Simulation summary

[DFT (PBEsol)] TiCuZnGa (space group Pmmm): formation energy = -0.29 eV/atom
[rVV10] F₈Pb₂Ti (space group #12) (remark: doubtful): electron effective mass = 4.53 m_e